compound	space group	system	method	remark	result
GaAlSb2	I-42d	-	G0W0@r²SCAN	-	theoretical G₀W₀ quasiparticle gap to which the spectrum is aligned 1.55 eV; theoretical QP gap at the G0W0 level 1.55 eV
NaAgF4	I4/mcm	gap: G0W0, wavelength: 193, thickness: 500	G0W0@r²SCAN	-	theoretical G₀W₀ quasiparticle gap to which the spectrum is aligned 5.18 eV
Fe2Pt2O7	P-1	gap: G0W0, wavelength: 589, thickness: 500	G0W0@r²SCAN	by VASP	theoretical G₀W₀ quasiparticle gap to which the spectrum is aligned 2.00 eV
Ni7O8	Fm-3m	gap: G0W0, wavelength: 589, thickness: 500	G0W0@r²SCAN	by VASP	theoretical G₀W₀ quasiparticle gap to which the spectrum is aligned 2.08 eV
Ta2O3Cl3	Amm2	gap: G0W0, wavelength: 419, thickness: 500	G0W0@r²SCAN	-	theoretical G₀W₀ quasiparticle gap to which the spectrum is aligned 2.25 eV